DFT results

Sn$_{3}$STe$_{2}$Se$_{3}$ (P1, #1) | rVV10 | computed band gap: 0.00 eV